First-principles data

compound  case  functional  remark  result
dissociation of adsorbed H2O into adsorbed OH and H on CH2CHCHCH2-precovered Ru(0001) (2.0 CH2CHCHCH2 per nm²)  1.02 nm² cell  harmonic transition-state theory on rev-vdW-DF2  this method missed its lab check on clean surfaces' barriers  lg(k_fwd/s⁻¹) at 200 °C 7.7; lg(k_fwd/s⁻¹) at 300 °C 8.6; lg(k_fwd/s⁻¹) at 400 °C 9.1; lg(k_rev/s⁻¹) at 300 °C, site-normalised, unit coverages 3.4
reaction Rh(acac)(cod)* → Rh(acac)* + cod* on Rh(111) precovered with 23.5 B per nm²  1.57 nm² cell, acac: acetylacetonate, cod: 1,5-cyclooctadiene  harmonic transition-state theory on rev-vdW-DF2  this method missed its lab check on clean surfaces' barriers; the surface itself rearranges; an adsorbed state may be short-lived; the layer has a lower arrangement that the search missed; the barrier may be far too high, as the path may not begin at the reactant's lowest pose; the layer rearranges into a higher form than its reference, and a lower one may exist; the search may have missed a lower arrangement of the layer; the path may rise further; only an estimate, as no saddle converged; may be too fast, as any rise to the separated fragments isn't counted  lg(k_fwd/s⁻¹) at 200 °C 5.9; lg(k_fwd/s⁻¹) at 300 °C 7.2; lg(k_fwd/s⁻¹) at 400 °C 8.1
reaction Ir(MeCp)(chd)* + O* → Ir(cyclo[C(CH2)CHCHCHCH])(chd)* + OH* on Ir(211) precovered with 7.7 O per nm²  1.82 nm² cell, chd: 1,3-cyclohexadiene  harmonic transition-state theory on optB88-vdW//rev-vdW-DF2  the same calculation in rev-vdW-DF2 missed its lab check on clean surfaces' barriers; an adsorbate's ring lies on the surface, and has nearly left its metal; an adsorbed state may be short-lived; the barrier may be too low, as DFT didn't follow the whole path; may be too fast, as any rise to the separated fragments isn't counted  base-10 logarithm of the per-site forward rate constant in s⁻¹ at 200 °C and unit coverages 5.4; base-10 logarithm of the per-site forward rate constant in s⁻¹ at 300 °C and unit coverages 6.6; base-10 logarithm of the per-site forward rate constant in s⁻¹ at 400 °C and unit coverages 7.4
RuF5* + AlCl3* → AlCl3F* + RuF4* step on the (110) surface of RuAl with mixed Al/Ru termination  -  harmonic transition-state theory on optB88-vdW//rev-vdW-DF2  the same calculation in rev-vdW-DF2 missed its lab check on barriers; the path may rise further; only an estimate, as no saddle converged; further bonds break past the saddle  base-10 logarithm of the per-site forward rate constant in s⁻¹ at 200 °C and unit coverages 11.2; base-10 logarithm of the per-site forward rate constant in s⁻¹ at 300 °C and unit coverages 11.4; base-10 logarithm of the per-site forward rate constant in s⁻¹ at 400 °C and unit coverages 11.6; lg(k_rev/s⁻¹) at 300 °C, site-normalised, unit coverages -0.2
reaction AlH(Cp)* → AlH* + (Cp)* on Al-terminated D023-ZrAl3(110)  -  harmonic transition-state theory on optB88-vdW//rev-vdW-DF2  the same calculation in rev-vdW-DF2 missed its lab check on barriers  lg(k_fwd/s⁻¹) at 200 °C 7.9; lg(k_fwd/s⁻¹) at 300 °C 8.7; lg(k_fwd/s⁻¹) at 400 °C 9.3; lg(k_rev/s⁻¹) at 300 °C, site-normalised, unit coverages 10.0
MoOCl3(a) → MoCl3(a) + O(a) on the Mo(110) surface with a preadsorbed hydrogen density of 10.7 atoms/nm²  1.12 nm² cell  harmonic transition-state theory on rev-vdW-DF2  this method missed its lab check on clean surfaces' barriers; it may split as it lands; may be too fast, as any rise to the separated fragments isn't counted  lg(k_fwd/s⁻¹) at 200 °C 8.7; lg(k_fwd/s⁻¹) at 300 °C 9.4; lg(k_fwd/s⁻¹) at 400 °C 9.9
NiCl2* dissociation to NiCl* and Cl* on the Al/Ni-terminated NiAl(110) surface at a preadsorbed CH3 coverage of 7.5 nm⁻²  0.94 nm² cell  harmonic transition-state theory on r2SCAN+rVV10//rev-vdW-DF2  the same calculation in rev-vdW-DF2 missed its lab check on clean surfaces' barriers; the layer rearranges into a higher form than its reference, and a lower one may exist; the layer has a lower arrangement that the search missed; the saddle has no imaginary mode on a rigid slab; the barrier may be too low, as DFT didn't follow the whole path  lg(k_fwd/s⁻¹) at 200 °C 6.8; lg(k_fwd/s⁻¹) at 300 °C 7.8; lg(k_fwd/s⁻¹) at 400 °C 8.6
the reaction Cu(P(CH3)3)(Cp)* → Cu(cyclo[CCHCHCHCH])(P(CH3)3)* + H* on Al/Cu-terminated θ-CuAl2(101)  -  harmonic transition-state theory on RPBE//rev-vdW-DF2  a bond is so stretched that an adsorbate may be little more than its pieces  lg(k_fwd/s⁻¹) at 200 °C 1.8; lg(k_fwd/s⁻¹) at 300 °C 3.8; lg(k_fwd/s⁻¹) at 400 °C 5.2
opening of the adsorbed cyclo[CCHCHCHCH] ring into CHCHCHCHC* on Si-terminated Mo5Si3(110)  -  harmonic transition-state theory on rev-vdW-DF2  this method missed its lab check on barriers  lg(k_fwd/s⁻¹) at 200 °C 2.8; lg(k_fwd/s⁻¹) at 300 °C 4.5; lg(k_fwd/s⁻¹) at 400 °C 5.8; lg(k_rev/s⁻¹) at 300 °C 4.7
H2O(ads) → OH(ads) + H(ads) on HfN(100) with mixed Hf/N termination  -  harmonic transition-state theory on r2SCAN+rVV10//rev-vdW-DF2  the same calculation in rev-vdW-DF2 missed its lab check on barriers  lg(k_fwd/s⁻¹) at 200 °C 9.5; lg(k_fwd/s⁻¹) at 300 °C 9.9; lg(k_fwd/s⁻¹) at 400 °C 10.2; lg(k_rev/s⁻¹) at 300 °C, site-normalised, unit coverages -6.0; log10 of the probability of reaction per surface impingement from the gas at 300 °C 0.0